First-principles data

Task: estimate the r²SCAN+rVV10 result for NbCuS3 [Pnma].
Answer: electron mass in the lightest direction 0.90 mₑ, electron mass in the heaviest direction 4.56 mₑ, density-of-states mass of the electrons 2.72 mₑ, electrons' distance to the next band at their edge 0.00 eV, electrons' least distance to the next band, among the states near their edge 0.00 eV and hole mass in the lightest direction 0.60 mₑ

Task: estimate the r2SCAN meta-GGA result for Tl4PbO3 [P3m1].
Answer: electron mass in the lightest direction 0.14 mₑ, electron mass in the heaviest direction 0.36 mₑ, density-of-states mass of the electrons 0.25 mₑ, electrons' distance to the next band at their edge 2.10 eV, electrons' least distance to the next band, among the states near their edge 1.81 eV and distance from the electrons' edge to the other spin's 0.00 eV

Q: What does r²SCAN+rVV10 give for cubic TiCs2I6?
A: The electron mass in the lightest direction is 2.05 mₑ, the electron mass in the heaviest direction is 2.05 mₑ, the density-of-states mass of the electrons is 5.53 mₑ, the electrons' distance to the next band at their edge is 0.37 eV, the electrons' least distance to the next band, among the states near their edge is 0.00 eV and the hole mass in the lightest direction is 1.09 mₑ.

Q: What does r2SCAN meta-GGA give for H3Br4O2Cl [P1]?
A: The electron mass in the lightest direction is 0.83 mₑ, the electron mass in the heaviest direction is 6.56 mₑ, the density-of-states mass of the electrons is 2.22 mₑ, the electrons' distance to the next band at their edge is 0.34 eV, the electrons' least distance to the next band, among the states near their edge is 0.22 eV and the hole mass in the lightest direction is 1.81 mₑ.

Task: estimate the r2SCAN meta-GGA result for Mg4Se3 [P-43m].
Answer: electron mass in the lightest direction 0.23 mₑ, electron mass in the heaviest direction 0.23 mₑ, density-of-states mass of the electrons 0.49 mₑ, electrons' distance to the next band at their edge 2.27 eV, electrons' least distance to the next band, among the states near their edge 1.98 eV and distance from the electrons' edge to the other spin's 0.00 eV

Q: What does r2SCAN meta-GGA give for CdLaCsTe3 [Cmcm]?
A: The electron mass in the lightest direction is 0.32 mₑ, the electron mass in the heaviest direction is 1.44 mₑ, the density-of-states mass of the electrons is 0.57 mₑ, the electrons' distance to the next band at their edge is 0.42 eV, the electrons' least distance to the next band, among the states near their edge is 0.13 eV and the distance from the electrons' edge to the other spin's is 0.00 eV.

Task: estimate the r²SCAN+rVV10 result for WCrI6 [R3].
Answer: electron mass in the lightest direction 2.23 mₑ, electron mass in the heaviest direction 3.32 mₑ, density-of-states mass of the electrons 5.42 mₑ, electrons' distance to the next band at their edge 0.21 eV, electrons' least distance to the next band, among the states near their edge 0.02 eV and hole mass in the lightest direction 1.97 mₑ